Computed values

Q: What does r2SCAN+rVV10 give for a (101)-oriented Ba₃GeO surface in I4/mcm, No. 140 (terminated by a half-occupied layer of BaGe, with Ba beneath)?
A: The WF is 2.3 eV.

Task: estimate the DD-RSH-CAM result for B vacancy in CaMgB14 in Imma (site 8h at 0 0.14 0.38).
Answer: (+3/+2) level relative to the valence band maximum 0.37 eV, (+3/+2) level's depth below the conduction band minimum 1.45 eV, (+2/+1) level relative to the valence band maximum 0.66 eV, (+2/+1) level's depth below the conduction band minimum 1.15 eV, (+1/0) level relative to the valence band maximum 1.01 eV and (+1/0) level's depth below the conduction band minimum 0.80 eV

Task: estimate the r²SCAN result for a (111)-oriented YPd₃S₄ surface in Pm-3n, No. 223 (terminated by a half-occupied layer of Y, with Pd₃S₄ beneath).
Answer: WF 4.7 eV

Q: What does r2SCAN+U give for NiIrO4 in Cmmm?
A: The cell volume per atom is 10 Å^3/atom.

Q: What does r²SCAN give for hole self-trapping in ScGeSbO₆ in P4₂nm, No. 102?
A: The polaron stabilization energy is 0.27 eV, the level position above the VBM is 1.40 eV, the lattice distortion energy is 1.13 eV and the hopping energy barrier E_hop is 0.27 eV.

Q: What does r²SCAN give for a (100)-oriented LaY₄In₅ surface in P4/mmm, No. 123 (LaY₄-terminated, with 5 In beneath)?
A: The WF is 3.3 eV.

Q: What does r2SCAN+rVV10 give for hole self-trapping in Sr₄Se₃S in P4/mmm, No. 123 (remark: no self-trapped carrier was found)?
A: The polaron stabilization energy is 0.00 eV.

Q: What does HSE06 give for the (10-11) surface of SrIr2O6 in P-31m (ending in 2 O over Ir, from the bulk band edges)?
A: The electron affinity χ is 4.9 eV.

Task: estimate the r²SCAN result for a (001)-oriented γ-Ti₃O₅ surface (terminated by a half-occupied layer of Ti, with O, O, Ti and O beneath).
Answer: local magnetic moment of the topmost Ti atoms 0.53 Bohr magnetons

Task: estimate the HSE06 result for a (101)-oriented La₇GdO₁₂ surface in I2₁2₁2₁, No. 24 (La₃GdO₆-terminated, with O beneath, from the bulk band edges).
Answer: electron affinity χ 0.2 eV

Q: What does r²SCAN give for a (11-2)-oriented BaZr₂F₁₀ surface in C2/c, No. 15 (terminated by F (out of 3 F), with 2 F, 2 F (out of 3 F) and F beneath)?
A: The E_surf is 0.3 J/m².

Q: What does HSE06 give for a (10-11)-oriented rhombohedral B₄C surface in R-3m, No. 166 (terminated by a half-occupied layer of B, with C beneath, from the bulk band edges)?
A: The electron affinity χ is 4.7 eV.

Task: estimate the r²SCAN result for a (30-1)-oriented Hf₂S₃ surface in Cc, No. 9 (terminated by 0.5 S (out of Hf₂S₃), with Hf₂S₃ beneath and, on the other side, terminated by Hf₂S₂.₅ (out of Hf₂S₃), with Hf₂S₃ beneath).
Answer: mean surface excess energy per unit area 1.19 J/m² and azimuthally averaged mean surface stress (tensile > 0) -0.4 N/m

Q: What does r²SCAN give for Ca on Al's site next to Zn on Al's site in wurtzite AlN in P63mc?
A: The (+1/0) level relative to the valence band maximum is -0.02 eV, the (0/-1) level relative to the valence band maximum is 0.48 eV and the (-1/-2) level relative to the valence band maximum is 1.56 eV.

Task: estimate the r²SCAN result for a neutral W vacancy in triclinic WO3 in P-1 (site 2i at 0.24 0.02 0.28, W-rich).
Answer: formation energy E_f 13.7 eV

Task: estimate the r²SCAN result for a neutral Ga monovacancy (V_Ga) in SrGaGe in P6₃/mmc, No. 194 (Ga-rich growth conditions).
Answer: formation energy E_f 0.6 eV

Q: What does r2SCAN with HSE06 band edges give for Sc vacancy in half-Heusler ScNiBi in F-43m?
A: The (0/-1) level relative to the valence band maximum is 0.01 eV, the (0/-1) level's depth below the conduction band minimum is 0.25 eV, the (-1/-2) level relative to the valence band maximum is 0.06 eV, the (-1/-2) level's depth below the conduction band minimum is 0.21 eV, the (-2/-3) level relative to the valence band maximum is 0.13 eV and the (-2/-3) level's depth below the conduction band minimum is 0.13 eV.

Q: What does HSE06 give for Si on B's site in CaB4S7 in Pmn21 (site 4b at 0.12 0.67 0.37)?
A: The (+1/-1) level relative to the valence band maximum is 2.68 eV and the (+1/-1) level's depth below the conduction band minimum is 1.10 eV.

Task: estimate the HSE06 result for the Mg-F pair (Mg_Si–Fᵢ) in quartz (SiO₂) in P3₂21, No. 154 (remark: Mg_Si–F_i(-1) can rearrange into a lower defect; Mg_Si–F_i can rearrange into a lower defect).
Answer: (-1/-2) level relative to the valence band maximum 3.35 eV and (-1/-2) level's depth below the conduction band minimum 4.43 eV

Task: estimate the r²SCAN result for a statistically disordered mixed crystal of CoNiMnSn in Fm-3m, No. 225.
Answer: mean nearest-neighbor Co–Mn bond distance 2.59 Å, mean nearest-neighbor Co–Sn bond distance 2.60 Å, mean nearest-neighbor Ni–Mn bond distance 2.61 Å and mean nearest-neighbor Ni–Sn bond distance 2.60 Å

Task: estimate the r2SCAN+rVV10 with HSE06 band edges result for an As-on-S substitution (As_S) in HfS₃ in P2₁/m, No. 11 (on the 2e position, fractional coordinates 0.03, 0.25, 0.83).
Answer: (+3/+2) level relative to the valence band maximum 0.21 eV, (+3/+2) level's depth below the conduction band minimum 1.76 eV, (+2/+1) level relative to the valence band maximum 0.47 eV, (+2/+1) level's depth below the conduction band minimum 1.50 eV, (+1/0) level relative to the valence band maximum 1.03 eV and (+1/0) level's depth below the conduction band minimum 0.94 eV

Task: estimate the r2SCAN+rVV10 result for a (11-1)-oriented Ag₂GeTe₃ surface in Cc, No. 9 (Te-terminated, with Te and AgGe beneath, from the bulk band edges).
Answer: electron affinity χ 4.7 eV

Task: estimate the HSE06 result for the (001) surface of La3BiO7 in Cmcm (ending in 2 O over LaBi, from the bulk band edges).
Answer: VBM depth below vacuum 6.5 eV

Task: estimate the r2SCAN+rVV10 with HSE06 band edges result for a K-on-Ba substitution (K_Ba) in BaLaAuSeS₂ in Cmcm, No. 63 (at the defect's most favorable μ limit) (remark: further charges may be stable).
Answer: defect formation energy of the +1 charge state for E_F at the valence band edge 1.82 eV, defect formation energy of the 0 charge state for E_F at the valence band edge 0.91 eV and defect formation energy of the -1 charge state for E_F at the valence band edge 1.03 eV